We ran r2SCAN+rVV10 on Ti2Se2STe in P3m1, #156 (at 4 GPa) and found that its calculated band gap is 0.00 eV. When Ti2SrBaO6 in P4/mmm, #123 (+2.4% biaxial strain in the (110) plane) is calculated with LDA, the mean electron effective mass is 0.56 m_e. When W2MoReS8 in P3m1 (+4.5% shear strain between [1-100] and [0001]) is calculated with r2SCAN+D3(BJ), the density of states within about 0.4 eV of the Fermi level is 0.278 states/eV per atom, the energy relative to the unstrained cell is 1.904 meV/atom and the shear stress is 0.686 GPa. When ReTe2 in R3m, #160 is calculated with rev-vdW-DF2, the volume is 26.0 Å³/atom. We ran LDA+SOC on Ga2PAs in Pmn21, #31 and found that its mean electron effective mass is 0.06 m_e. When Bi2SnSr in I4/mmm, #139 (+0.8% uniaxial strain along [110]) is calculated with BLYP (remark: doubtful: it relaxed to a cell whose proportions differ from the given one's by over 8%), the density of states within about 0.2 eV of the Fermi level is 0.436 states/eV per atom, the energy relative to the unstrained cell is 0.179 meV/atom and the uniaxial stress, positive in tension is 0.212 GPa. When NiMnP2S6 in C2, #5 is calculated with HSE06, the calculated band gap is 2.29 eV. We ran PBEsol on ZrHfSe4 in R-3m, #166 (at 6 GPa) and found that its density of states within about 0.2 eV of the Fermi level is 0.367 states/eV per atom. When HfSi2O6 in C222, #21 is calculated with HSE06@PBE, the calculated band gap is 6.62 eV. When Ba2ZnS3 in Pnma is calculated with PBE, the hole mass (harmonic mean over directions) is 0.684 m_e. Experimentally, RbCl (Fm-3m) has a shear modulus of 7.8 GPa, a Young's modulus of 19 GPa (polycrystal, 298 K), a C11 of 36.5 GPa (rock-salt), a C12 of 6.2 GPa (cubic, 298 K) and a C44 of 4.75 GPa (single crystal, 222 K). We ran PBE on rock-salt RbCl in Fm-3m and found that its shear modulus (Hill average) is 7.72 GPa, its Young's modulus (Hill average) is 19.64 GPa, its elastic constant C11 is 32.31 GPa, its elastic constant C12 is 5.41 GPa and its elastic constant C44 is 5.23 GPa. We ran PBEsol on half-Heusler CoTiAs in F-43m, #216 (at 5 GPa) and found that its lattice constant a is 5.490 Å, its density is 7.294 g/cm³, its mean distance to the nearest neighbour is 2.377 Å, its shortest distance from Co to its first shell of neighbours is 2.377 Å, its longest distance from Co to its first shell of neighbours is 2.377 Å and its change in volume is -2.561 %.